We ran PBE0-D3(BJ)//ωB97X-D3(BJ) on the gas-phase dissociative electron attachment e⁻ + PhNHMe → C6H6N (SMILES [NH]c1ccccc1) + CH3⁻ (parent molecule: N-methylaniline) (remark: not checked against measurements) and found that its thermodynamic threshold (T = 0 K) is 3.12 eV.